aqueous [WF3(OH)3]²⁻, octahedral, triplet by ωB97M-V/SMD//B3LYP-D4 with no outer waters → Wiberg bond order from W to F 0.46, lowest Wiberg bond order from W to hydroxide 0.65, highest Wiberg bond order from W to hydroxide 0.70